{"formula": "Ta5W4Zn intermetallic", "case": "slab cut parallel to the (101) plane, ~13 Å thick ({510} of the parent cubic lattice), outermost Ta replaced by V", "xc": "HSE06", "total magnetic moment per atom [μ_B/atom]": 0.13}